First-principles data

| crystal | system | theory | remark | result |
|---|---|---|---|---|
| gas-phase ion-pair formation e⁻ + Nb(NtBu)H2 → Nb(NtBu)H⁺ + H⁻ + e⁻ | - | B2GP-PLYP-D3(BJ)//ωB97X-D3(BJ) | not checked against measurements | 0 K thermochemical limit for the reaction 8.90 eV |
| gaseous IrCl(PF3)⁺ | doublet, cation of: chloro(trifluorophosphine)iridium | ωB97X-D3(BJ) | - | R_Ir–Cl 2.136 Å; R_Ir–P 2.131 Å; θ(Cl–Ir–P) 93 deg |
| gaseous RhH(PF3)2 | name: hydridobis(trifluorophosphine)rhodium | ωB97M-V//ωB97X-D3(BJ) | - | weight of Rh-centered 4d orbitals in the vertical-ionization hole orbital 79 %; weight of Rh-centered 5s orbitals in the vertical-ionization hole orbital 9 %; weight of P-centered 3p orbitals in the vertical-ionization hole orbital 5 %; r_rms (ionized orbital, vertical ionization) 1.3 Å |
| amorphous multicomponent oxide with In, Ga and Zn cations in a mole ratio of 2:1:2 | Ga atom (bonded to 4 O; 2.97 Å from the defect) at interstitial H (charge +1; as a hydroxyl; nearest metals Zn at 2.4 Å, Zn at 2.5 Å, In at 2.8 Å, Ga at 3.0 Å and In at 3.1 Å) | HSE06 on r2SCAN geometries | such values missed their lab check; a learned potential made the glass | ⁷¹Ga QCC (C_Q) -10.9 MHz |
| indium gallium oxide (amorphous, 1 In per 5 Ga) | Ga atom (bonded to 5 O; 3.37 Å from the defect) at interstitial H (charge -1; as a hydroxyl; nearest metals Ga at 2.6 Å, Ga at 2.6 Å, In at 2.8 Å, Ga at 3.1 Å and Ga at 3.1 Å) | DFT-r2SCAN | not checked against measurements; a learned potential made the glass; metals trap two of the electrons, and in HSE06 such forms are almost never as stable as charge +1; without the cell's charged background, about 0.2 eV higher per unit of positive charge; with the core hole its sign may differ | initial-state chemical shift of the Ga 1s binding energy from its mean in the defect-free film 0.01 eV; initial-state ΔBE(Ga 1s) vs. the same atom without the defect 0.07 eV |
| InGaZnO4 (R3m) with La on 25% of the Zn sites (3.1×10²¹ cm⁻³) | crystal with Ga and Zn in separate layers, periodic array of neutral dopants, at the undoped r2SCAN lattice, no spin-orbit coupling | LAK on r2SCAN geometries | not checked against measurements | band velocity at EF normalised to the undoped value after correction for band folding by the dopant array 0.97; unfolded spectral weight at the Fermi level 84 %; relative La weight in the band's Fermi-surface states 5.2 %; replaced-atom character of the undoped band at the Fermi surface 2.0 % |
| H-loss step CH₃NH₂* → CH₂NH₂* + H* on the ScSi(010) slab (Sc/Si-terminated, bulk cell edges c < a < b) | - | rev-vdW-DF2 | this method missed its lab check; the program warned about an electronic state | energy barrier for the surface reaction from the adsorbed initial state 1.18 eV |
| wurtzite GaN with Yb on 16.7% of the cation sites | stress-free, one quasi-random Ga40Yb8N48 cell, uniform polarization reversal through the layered hexagonal structure | DFT (LDA) | the same calculation in r2SCAN+rVV10 missed its lab check; real films switch at far lower fields | intrinsic coercive field from max. dE/dP along the path, forward switching 30.3 MV/cm; Ec (intrinsic, max. path slope, backward) 30.2 MV/cm |